Computed values

CuZnCr4Te8 (space group F-43m)
functional: r2SCAN+rVV10
d ln M/d ln V: 0.63
bulk modulus of elasticity: 62.4 GPa

NiPt4Al (space group Cmmm)
functional: DFT (r2SCAN)
d ln M/d ln V: 0.89
bulk modulus of elasticity: 238 GPa

Hf4NiCu (space group P4/mmm)
functional: DFT (r2SCAN)
d ln M/d ln V: 10.9
bulk modulus of elasticity: 131 GPa

MgTi₃V₅O₁₆ (space group No. 1)
functional: r2SCAN+U
d ln M/d ln V: 0.11
bulk modulus of elasticity: 123 GPa

FePd₆Al (space group No. 65)
functional: DFT (r2SCAN)
d ln M/d ln V: 0.04
bulk modulus of elasticity: 175 GPa

Hf3Ti3Al2 (space group Pmmm)
functional: DFT (r2SCAN)
d ln M/d ln V: 8.87
bulk modulus of elasticity: 104 GPa

Mn₃FeAl₄ (space group No. 123)
functional: DFT (r2SCAN)
d ln M/d ln V: 1.02
bulk modulus of elasticity: 105 GPa

FeIr₃Zn₂ (space group No. 65)
functional: DFT (r2SCAN)
d ln M/d ln V: 0.59
bulk modulus of elasticity: 240 GPa

MnRu₆Si₅ (space group No. 65)
functional: DFT (r2SCAN)
d ln M/d ln V: 0.64
bulk modulus of elasticity: 268 GPa

Sr₂NiPt₄Si₃ (space group No. 115)
functional: DFT (r2SCAN)
d ln M/d ln V: 2.74
bulk modulus of elasticity: 130 GPa

TbCoSi (space group No. 62)
functional: DFT (r2SCAN)
remark: 4f moments left out
d ln M/d ln V: 3.84
bulk modulus of elasticity: 91.2 GPa

Mg₄MnB₁₀ (space group No. 191)
functional: DFT (r2SCAN)
d ln M/d ln V: 0.75
bulk modulus of elasticity: 157 GPa